When the reaction Se-Se + CH3OH → Se-OCH3 + H-Se of one molecule with one Se-Se bond in non-crystalline GeSe2 (at one 2.36 Å bond picked for a low transition state, with the attacked Se bonded to 1 Ge and 1 Se, and the leaving Se to 1 Se and 1 Ge at an angle of 101° to the bond) is calculated with PBE0-D3(BJ) on r²SCAN+rVV10 geometries (remark: a learned potential made the glass), the calculated Γ-point band gap of the cell before the molecule is introduced is 2.36 eV, the calculated HOMO–LUMO gap of the reactant-complex cell at Γ is 2.35 eV and the calculated HOMO–LUMO gap of the product cell at Γ is 2.38 eV. We ran PBE0-D3(BJ) on r²SCAN+rVV10 geometries on the reaction Al-O + CH3OH → Al-OCH3 + H-O of one molecule with one Al-O bond in amorphous LaAlO3 (at one 1.81 Å bond picked as typical, with the attacked Al bonded to 4 O, and the leaving O to 2 Al and 2 La at angles of 94°, 97° and 158° to the bond) (remark: a learned potential made the glass; the attacked bond doesn't fully break) and found that its calculated band gap E_g at Γ for the transition structure is 6.03 eV and its calculated HOMO–LUMO gap of the product cell at Γ is 6.05 eV.